| Formula | Space group | System | Theory | Calculated band gap [eV] |
|---|---|---|---|---|
| Mn3Co3AsP2 | #189 | +4.5% shear deformation between [1-100] and [11-20] | DFT (PBE) | 0.00 |